Task: estimate the PBEsol on HSE06 geometries result for Cl on O's site next to interstitial H in monoclinic ZrO2 [P21/c] (charge +1, spin 1/2, on the O site with 3 Zr at a mean 2.09 Å, about C1 symmetry, nucleus: H with 1 O at 0.97 Å and 1 Zr at 2.39 Å, part of the defect, 2.7 Å from the atom with the most spin) (remark: this charge is never the stable one).
Answer: isotropic ¹H hyperfine coupling a 1.41 MHz, axial ¹H hyperfine coupling b (A∥ = a + 2b) 2.52 MHz and net spin on the atom (in its Voronoi cell) 0.036 electrons

Task: estimate the DFT-HSE06 result for a vacancy of P next to interstitial H in zinc-blende InP [F-43m] (charge +1, spin 1/2, about Cs symmetry, nucleus: H with 2 In at 2.03 Å, part of the defect, 3.34 Å from the atom with the most spin) (remark: this charge is never the stable one).
Answer: isotropic ¹H hyperfine coupling a 47.4 MHz, axial ¹H hyperfine coupling b (A∥ = a + 2b) 2.59 MHz, net spin on the atom (in its Voronoi cell) 0.095 electrons and net s spin on the atom (in its PAW sphere) 0.012 electrons

Task: estimate the DD-PBE0 on HSE06 geometries result for the (Ga_{Hf}–H_{i}) defect complex in ordered Hf0.5Zr0.5O2 [Pc] (polar orthorhombic phase, Hf and Zr in alternate (001) planes, charge -1, spin 1/2, about C1 symmetry, nucleus: H with 1 O at 1.02 Å, 1 Ga at 1.90 Å and 1 Hf at 2.56 Å, part of the defect, 1.9 Å from the atom with the most spin) (remark: this charge is never the stable one).
Answer: isotropic ¹H hyperfine coupling a 44.9 MHz, axial ¹H hyperfine coupling b (A∥ = a + 2b) 30.0 MHz and net spin on the atom (in its Voronoi cell) 0.230 electrons

Task: estimate the DFT-HSE06 result for the (H_{i}–H_{i}) defect complex in bixbyite Y2O3 (charge -1, spin 1/2, about C3 symmetry, nucleus: H with 6 O at 2.40 to 2.54 Å and 4 Y at 2.45 to 2.49 Å, part of the defect and with the most spin) (remark: this charge is never the stable one).
Answer: isotropic ¹H hyperfine coupling a 1139 MHz, axial ¹H hyperfine coupling b (A∥ = a + 2b) 0.92 MHz, net spin on the atom (in its Voronoi cell) 0.627 electrons and net s spin on the atom (in its PAW sphere) 0.304 electrons